Bi₂S₃(100) [Pnma] deposited on Bi₂GeO₅(110) [Cmc2₁]
functional: r2SCAN+rVV10
work of separation: 0.452 J/m²
shortest distance across: 2.28 Å
interface dipole: 1.16 eV

Nb(110) [Im3̄m] deposited on GaF₃(101̄4) [R3̄c]
functional: r2SCAN+rVV10
remark: this method failed a lab check: work of separation
work of separation: 2.47 J/m²

Zn0.0625Cd0.9375Se/Hg0.25Cd0.3125Mg0.4375Se on Zn0.125Cd0.875Se(001)
functional: HSE06 + spin-orbit coupling
electron barrier from the first layer into the second: 0.112 eV
hole barrier from the first layer into the second: 0.177 eV
calculated first layer's gap: 1.41 eV
calculated second layer's gap: 1.70 eV

TaSi₂(0001) [P6₄22] deposited on ZrS₂(0001) [P3̄m1]
functional: r2SCAN+rVV10
remark: this method failed a lab check: work of separation
work of separation: 0.966 J/m²

F-43m ZnS(110) on I-42d ZnSnP2(100)
functional: r2SCAN+rVV10 with HSE06 band edges
valence offset (film less substrate): -0.837 eV
conduction offset (film less substrate): 0.849 eV

P-3m1 SiTe2(01-11) on P-1 HfZrO4(110) [baddeleyite (110)]
functional: r2SCAN+rVV10
shortest distance across: 1.66 Å
interface dipole: 0.962 eV

InGa4As4P (space group R3m)
functional: r2SCAN+rVV10
volume: 23.1 Å³ per atom

Pt₂Si₃(101̄0) [P6₃/mmc] deposited on WC(101̄0) [P6̄m2]
functional: r2SCAN+rVV10
work of separation: 3.04 J/m²
shortest distance across: 1.82 Å
contact potential: -0.466 eV

Mg₃Sn₂O₇ (space group Cmc2₁)
functional: HSE06
calculated least direct gap: 4.31 eV
calculated band gap with spin-orbit coupling: 4.24 eV

BaCu₂O₂(001) [I4₁/amd]/InGaAs₂(100) [P4̄m2] [zincblende (110)] junction, lattice match 2
functional: r2SCAN+rVV10 with HSE06 band edges
valence offset (film less substrate): -0.990 eV
conduction offset (film less substrate): 1.04 eV

KNbO3/K0.5Na0.5SbO3 on KNbO3(001)
functional: a dielectric-dependent hybrid + spin-orbit coupling
hole barrier from the first layer into the second: 0.405 eV
calculated first layer's gap: 2.89 eV
calculated second layer's gap: 1.90 eV

InB₃O₆ (space group C2)
functional: r2SCAN
bulk modulus: 93 GPa